Calculated properties

compound; functional; remark; adsorption energy (in its physisorption well on the way out, negative if bound) [eV]; adsorption energy (in its physisorption well on the way in, negative if bound) [eV]; energy at the in-pore minimum relative to the free gas [eV]
one NO molecule on free-standing pristine hexagonal bilayer SiO2; RPBE-D3(0) on r²SCAN+rVV10 geometries; r2SCAN+rVV10 missed its lab check on the few such cases measured; -0.099; -0.083; 0.084